| compound | space group | case | method | remark | interaction energy of the pair (negative for attraction) [eV] |
|---|---|---|---|---|---|
| As15Te | C2/m | dopants on nearby sites | LAK | doubtful: it includes the strain energy of another functional's geometry | -0.301 |
| Sc9Al9S2N16 | Cm | intermediate defect pair | GGA-PBE | - | -1.571 |
| Hf3Zr4ON6 | P1 | widely separated impurity pair | PET-OMat-S (machine-learned potential) | - | 0.295 |
| Ge11AsSi4 | P3m1 | widely separated impurity pair | LDA | doubtful: it includes the strain energy of another functional's geometry | 0.035 |
| Y6O8Cl | P-1 | intermediate defect pair | CHGNet 0.3.0+D3(BJ) (machine-learned potential) | - | 0.726 |
| HfNb8N9 | C2 | middle pair | SCAN | doubtful: it includes the strain energy of another functional's geometry | 0.062 |
| In3Al5GaN9 | P31m | intermediate defect pair | GGA-PBE | - | 0.009 |
| In3Al6CN8 | P1 | dopants on nearby sites | r²SCAN | doubtful: the reference from which the result counts may be unsound | -0.672 |
| Si7P | Amm2 | intermediate defect pair | r²SCAN | - | 0.081 |
| Al7SnSe6S2 | P3m1 | dopants on nearby sites | LDA | doubtful: it includes the strain energy of another functional's geometry | 0.198 |
| Al2B12CN13 | P1 | widely separated impurity pair | rVV10 | doubtful: the reference from which the result counts may be unsound | -0.541 |
| Cd9TeSe8 | R3m | far pair | Stillinger-Weber (force field) | - | -0.044 |